First-principles data

Q: What does DFT-r2SCAN give for Nb2V5MnSiB4 in P4/mcc?
A: The calculated energy band gap is 0.00 eV.

Q: What does DFT-r2SCAN give for MgCoSnS3 in Pnma?
A: The calculated energy band gap is 1.16 eV.

Q: What does DFT-r2SCAN give for Al2Ge in P21/m?
A: The calculated energy band gap is 0.00 eV.

Task: estimate the DFT-r2SCAN result for Cr2W2O9 in Pmmn.
Answer: calculated energy band gap 0.53 eV